Formula & Symmetry & Functional & Result \\
\hline
K$_{2}$ZnSn$_{2}$Se$_{6}$ & P4/ncc & r²SCAN+rVV10 & m* of holes parallel to the (001) plane 1.0 m_0; effective hole mass along the crystallographic c axis 1.7 m_0 \\
LiSr$_{2}$Co$_{2}$N$_{3}$ & C2/c & r2SCAN meta-GGA & hole mass along an axis tilted 3° from [10$\bar{1}$] 0.61 m_0; b-axis hole mass m$_{h}$,b 5.6 m_0; hole effective mass along [101] 23 m_0 \\
YSb$_{5}$O$_{12}$ & R$\bar{3}$m & r2SCAN meta-GGA & m* of holes parallel to the (001) plane 1.4 m_0; effective hole mass along the crystallographic c axis 5.0 m_0 \\
CaPbHgO$_{4}$ & P2/m & r2SCAN meta-GGA & hole mass along an axis tilted 21° from [101] 1.9 m_0; b-axis hole mass m$_{h}$,b 4.7 m_0; hole mass along an axis tilted 9° from [10$\bar{1}$] 6.8 m_0 \\
K$_{4}$CoIr$_{3}$S$_{8}$ & R$\bar{3}$m & r2SCAN meta-GGA & m* of holes parallel to the (001) plane 1.3 m_0; effective hole mass along the crystallographic c axis 2.1 m_0 \\
CuClF & Pmmn & r²SCAN+rVV10 & hole effective mass along a 9.7 m_0; effective hole mass along the crystallographic c axis 15 m_0; b-axis hole mass m$_{h}$,b 23 m_0 \\
C$_{10}$H$_{26}$Co$_{3}$N$_{4}$O$_{20}$P$_{4}$ & P$\bar{1}$ & r²SCAN+U+rVV10 & hole effective mass at 25° from the a axis 7.4 m_0; hole mass along an axis tilted 5° from [10$\bar{1}$] 14 m_0 \\
Tl$_{2}$LaNpS$_{4}$ & P2/m & r²SCAN+rVV10 & b-axis hole mass m$_{h}$,b 0.71 m_0; hole effective mass along [101] 1.3 m_0 \\